DFT results

compound; case; functional; remark; Bader charge on B at the site of attack [e]; partial charge (Bader) on the leaving C [e]
amorphous SiBCN containing 8 atomic percent hydrogen (modeled as Si28B24N54C8H10); reaction B-C + CH3OH → B-OCH3 + H-C of one molecule with one B-C bond, at one 1.6 Å bond picked as typical, with the attacked B bonded to 2 N and 1 C, and the leaving C to 2 B and 2 Si at angles of 92°, 118° and 121° to the bond, before the molecule comes; r2SCAN+rVV10; the glass is a bond-switching model; 2.13; -2.61